- Mn2Ni3As (R-3m): r2SCAN meta-GGA nearest-neighbour bond length d(Ni–As) 2.32 Å, nearest-neighbour bond length d(Mn–Ni) 2.71 Å
- ZrMo2 (P63/mmc): r2SCAN meta-GGA Re(ε) at 633 nm -5.2, imaginary part of the dielectric constant at a wavelength of 633 nm 34
- BaLaRuIn2 (P4/mmm): r2SCAN meta-GGA unscreened plasma energy of the conduction electrons 3.58 eV, smallest principal Drude plasma energy ħω_p 3.09 eV, energy of the lowest-lying plasmon 12.20 eV, solar absorptivity of the opaque material 53 %, luminous transmittance of a 10 nm thick film 28 %, spectral width of the hyperbolic regime 0.00 eV
- Nb3Co3N (Fd-3m): r2SCAN meta-GGA magnetic moment per atom 0.69 μB per atom
- Zr4SnN3 (P63/mmc): HSE06 hybrid DFT calculated E_gap with SO coupling 0.00 eV
- Pd8Cu3Au8 (P-1): r2SCAN meta-GGA electronic DOS at the Fermi energy 0.35 per eV per atom
- TlGaSiF6 (P3m1): r²SCAN shifted to the HSE06 gap + spin-orbit coupling photon energy hν at the 1 per micron onset of direct absorption 5.40 eV, calculated optical absorption onset relative to Eg 0.02 eV, photon energy hν at the 10 per micron onset of direct absorption 5.55 eV, optical absorption coefficient for vertical transitions at a wavelength of 589 nm 0.00 per μm, limiting efficiency of a 0.5-micrometre-thick solar cell based on the direct absorption spectrum 0.0 %
- Ca2Cu2Si3 (Cmcm): r2SCAN meta-GGA volume-normalized absorption cross section of a small nanosphere in water (400–700 nm) 12 μm²/μm³, volume-normalized absorption cross section of a small nanosphere in water (700–1350 nm) 9.3 μm²/μm³
- Zr3ZnGa3 (C2/m): r2SCAN meta-GGA (remark: metallic, and in good metals electrons carry most of the heat) Pugh ratio (K/G) 1.57, longitudinal acoustic velocity 5.64 km s⁻¹, transverse sound velocity 3.31 km s⁻¹, average sound speed v_avg 3.67 km s⁻¹, Debye temperature θD 414 K, minimum lattice thermal conductivity κ_min 0.98 W/(m K)
- K2TcCl6 (Fm-3m): r²SCAN+rVV10 largest sphere-integrated spin magnetisation 2.06 μB
- NiTeI2 (P21/m): r²SCAN+U+rVV10 hole density-of-states effective mass 0.86 m0, Nv at 300 K 2e+19 per cm³, energy offset ΔE to the next same-spin valence band 0.13 eV
- RbScSnBr6 (P312): r²SCAN+rVV10 principal component of the electric field gradient at the rubidium site -0.59 ×10²¹ V/m², rubidium electric field gradient (EFG) asymmetry parameter 0.00, magnitude of the Rb quadrupole coupling constant 1.92 MHz, highest nuclear quadrupole resonance frequency of rubidium 0.960 MHz, principal component of the electric field gradient at the scandium site -0.29 ×10²¹ V/m², scandium electric field gradient (EFG) asymmetry parameter 0.00
- LaSiF7 (P21/c): r2SCAN meta-GGA principal component of the electric field gradient at the lanthanum site 12.7 ×10²¹ V/m², lanthanum electric field gradient (EFG) asymmetry parameter 0.71, magnitude of the La quadrupole coupling constant 63.1 MHz, highest nuclear quadrupole resonance frequency of lanthanum 12.8 MHz, principal component of the electric field gradient at the silicon site -0.24 ×10²¹ V/m², silicon electric field gradient (EFG) asymmetry parameter 0.30
- Au3NbTe2Se2 (Cmm2): r²SCAN+rVV10 energy above hull (E_hull) 129 meV/atom, cohesion energy 3.87 eV per atom, ρ_calc 8.02 g/cm³, energy of formation including the spin-orbit interaction -0.288 eV per atom
- Rb2Cu2GeCl6 (C2/m): r²SCAN+rVV10 effective mass of holes in a direction inclined at 13° to [10−1] 2.0 m0, b-axis hole mass mh,b 2.0 m0, effective mass of holes in a direction inclined at 20° to [101] 5.2 m0
- Rb2TeI2Br4 (I4/mmm): r²SCAN+rVV10 volume 37.2 Å³/atom
- SrGeIrO6 (P-31c): r2SCAN meta-GGA nearest-neighbour bond length d(Ge–O) 1.90 Å, nearest-neighbour bond length d(Ir–O) 1.93 Å, nearest-neighbour bond length d(Sr–O) 2.52 Å
- elpasolite Cs2NaErBr6: r²SCAN+rVV10 shifted to the HSE06 gap (remark: 4f levels left out) static refractive index n(0) 1.76, ε∞ 3.10, refractive index n (λ = 589 nm) 1.79, Abbe number Vd 34, photon energy hν at the 1 per micron onset of direct absorption 5.81 eV, calculated optical absorption onset relative to Eg 0.19 eV
- Gd2O2Se (P-3m1): r2SCAN meta-GGA electron effective mass 0.90 m0
- BaCrPuN4 (P-1): r2SCAN meta-GGA DOS effective mass md* of the conduction band 6.1 m0, conduction band effective density of states Nc at 300 K 3.8e+20 per cm³, gap to the next-higher conduction band in the same spin channel 0.06 eV, opposite-spin CB edge relative to the overall CB minimum 0.81 eV, hole eff. mass 4.7 m0, hole density-of-states effective mass 3.1 m0
- C26H8F2N4S4 (P-1): r²SCAN+rVV10 band gap pressure coefficient 12.8 meV/GPa, calculated band-gap deformation potential dE_g/d ln V -0.19 eV, calculated direct-gap volume deformation potential aV -0.19 eV, inverse volume compressibility 14.7 GPa
- TaNb2C3 (C2/m): r2SCAN meta-GGA volume-normalized absorption cross section of a small nanosphere in water (400–700 nm) 23 μm²/μm³, volume-normalized absorption cross section of a small nanosphere in water (700–1350 nm) 5.2 μm²/μm³
- Sr2Au7Bi (P-4m2): r2SCAN meta-GGA unscreened plasma energy of the conduction electrons 4.19 eV, smallest principal Drude plasma energy ħω_p 3.19 eV, −Re(ε)/Im(ε) at a wavelength of 633 nm 0.61, solar absorptivity of the opaque material 37 %, luminous transmittance of a 10 nm thick film 38 %, spectral width of the hyperbolic regime 0.00 eV
- CaGa5 (I4/mmm): r2SCAN meta-GGA number of electrons in occupied 4s states per Ga atom 1.1, occupied Ga 4s band center relative to the Fermi level -6.92 eV, number of electrons in occupied 4p states per Ga atom 2.2, occupied Ga 4p band center relative to the Fermi level -3.78 eV
- Tl2AuAsSe4 (C2): r²SCAN+rVV10 energy above hull (E_hull) 67 meV/atom, cohesion energy 3.00 eV per atom, ρ_calc 7.26 g/cm³, energy of formation including the spin-orbit interaction -0.158 eV per atom
- Sc3Cu4Si2 (P-62m): r2SCAN meta-GGA unscreened plasma energy of the conduction electrons 4.04 eV, smallest principal Drude plasma energy ħω_p 3.43 eV, energy of the lowest-lying plasmon 15.20 eV, solar absorptivity of the opaque material 46 %, luminous transmittance of a 10 nm thick film 23 %, spectral width of the hyperbolic regime 0.00 eV
- La4SnAs2Se (P2/m): r²SCAN+rVV10 electronic DOS at the Fermi energy 0.19 per eV per atom
- NiCu2Zn3 (P-3m1): r2SCAN meta-GGA bulk modulus B0 146 GPa
- Sc2MgRh (Fm-3m): r2SCAN meta-GGA absorptive part of the interband relative permittivity at 3 eV 15, absorptive part of the interband relative permittivity at 5 eV 7.2
- Zr6AgTe2 (P-62m): r2SCAN meta-GGA shear modulus 51.1 GPa, modulus of elasticity 134 GPa, Poisson's ratio σ 0.31, ρ_calc 7.54 g/cm³, inverse volume compressibility 116 GPa, universal anisotropy factor AU 0.06
- K6Si2OS6 (P21/c): r²SCAN+rVV10 principal component of the electric field gradient at the silicon site 0.84 ×10²¹ V/m², silicon electric field gradient (EFG) asymmetry parameter 0.18, principal component of the electric field gradient at the oxygen site 9.68 ×10²¹ V/m², oxygen electric field gradient (EFG) asymmetry parameter 0.12, magnitude of the O quadrupole coupling constant 5.99 MHz, highest nuclear quadrupole resonance frequency of oxygen 1.79 MHz
- TbB4 (P4/mbm): r2SCAN meta-GGA unscreened plasma energy of the conduction electrons 3.32 eV, smallest principal Drude plasma energy ħω_p 2.87 eV, energy of the lowest-lying plasmon 2.32 eV, width of the transparent region above the plasmon frequency 0.00 eV, solar absorptivity of the opaque material 50 %, luminous transmittance of a 10 nm thick film 51 %